We ran r2SCAN molecular dynamics on one impact of a neutral 14.3 eV Xe atom on bare Pt(111) (incident at 45° from the normal, on a line that passes 1.61 Å from Pt at the top and 1.20 Å from Pt at the top, slab at 0 K, depths below the host's highest atom, negative above it) (remark: one trajectory, not a mean) and found that its distance from the projectile to its nearest atom (at 1.3 fs) is 4.44 Å, its distance from the projectile to its nearest atom (at 16.5 fs) is 3.91 Å, its distance from the projectile to its nearest atom (at 30.6 fs) is 3.37 Å, its distance from the projectile to its nearest atom (at 44.7 fs) is 2.87 Å, its distance from the projectile to its nearest atom (at 59 fs) is 2.46 Å and its distance from the projectile to its nearest atom (at 73.9 fs) is 2.24 Å.
We ran r2SCAN molecular dynamics on one impact of a neutral 25 eV F atom on clean (110)-oriented tungsten surface (perpendicular incidence, nominal impact point 0.1 Å from the topmost W, incidence axis 0.10 Å from W in the top layer and 1.48 Å from W 2.1 Å below that layer, Ts = 0 K, depth zero at the host's topmost atom and increasing into the bulk) (remark: the pseudopotentials make the closest collision's repulsion too high; one trajectory, not a mean) and found that its distance from the projectile to its nearest atom (at 23.2 fs) is 2.68 Å.
We ran r2SCAN molecular dynamics on one impact of a neutral 5 eV F atom on bare Si(100)-p(2×2) surface with asymmetric dimers (normal incidence, impact parameters 1.79 Å to top-layer Si and 0.84 Å to Si at depth 1.4 Å, slab at 0 K, depth measured from the topmost host atom, positive inward) (remark: one trajectory, not a mean) and found that its distance from the projectile to its nearest atom (at 1.2 fs) is 3.33 Å, its distance from the projectile to its nearest atom (at 9.1 fs) is 2.81 Å, its distance from the projectile to its nearest atom (at 16.6 fs) is 2.31 Å, its distance from the projectile to its nearest atom (at 23.6 fs) is 1.83 Å, its distance from the projectile to its nearest atom (at 30.6 fs) is 1.46 Å and its distance from the projectile to its nearest atom (at 32.9 fs) is 1.45 Å.
When one impact of a neutral 5 eV Ar atom on graphite(0001) (incident at 60° from the normal, on a line that passes 1.80 Å from C at the top and 0.95 Å from C at the top, slab at 0 K, depths below the host's highest atom, negative above it) is calculated with r2SCAN molecular dynamics (remark: one trajectory, not a mean), the distance from the projectile to its nearest atom (at 1.3 fs) is 3.50 Å, the distance from the projectile to its nearest atom (at 15.6 fs) is 3.18 Å, the distance from the projectile to its nearest atom (at 28.6 fs) is 2.87 Å, the distance from the projectile to its nearest atom (at 41.6 fs) is 2.57 Å, the distance from the projectile to its nearest atom (at 54.6 fs) is 2.54 Å and the distance from the projectile to its nearest atom (at 57.2 fs) is 2.56 Å.
We ran r2SCAN molecular dynamics on one impact of a neutral 5 eV O atom on clean monoclinic HfO2(-111) surface (incident along the normal, aimed at a point 0.1 Å from the highest Hf atom, on a line that passes 1.69 Å from O at the top and 0.10 Å from Hf 0.9 Å below the top, slab at 0 K, depths below the host's highest atom, negative above it) (remark: one trajectory, not a mean) and found that its distance from the projectile to its nearest atom (at 1.2 fs) is 3.58 Å, its distance from the projectile to its nearest atom (at 9.2 fs) is 3.04 Å, its distance from the projectile to its nearest atom (at 17.1 fs) is 2.54 Å, its distance from the projectile to its nearest atom (at 24.7 fs) is 2.10 Å, its distance from the projectile to its nearest atom (at 34.5 fs) is 1.53 Å and its distance from the projectile to its nearest atom (at 45.4 fs) is 1.51 Å.